Simulation summary

According to r²SCAN, Pt-doped Σ11 (113)[1-10] symmetric tilt grain boundary in fcc Ir (on the most open Ir site of the GB, 1 solute/0.86 nm²) (remark: this method missed its lab check) has a segregation energy from a substitutional site in bulk Ir (negative if bound) of -0.18 eV.
According to r²SCAN, tungsten at the coincidence-lattice interface between Ir(111) and the N-terminated (000-1) face of wurtzite-structure AlN (solute at the most open of the Ir sites, 0.77 nm² of interface per solute, matching 4:3 surface unit cells, rotated 30°, AlN at 1% and 1% strain) (remark: not checked against measurements; an idealized interface, with no sites tried inside the AlN) has a segregation energy from a substitutional site in bulk Ir (negative if bound) of 0.25 eV.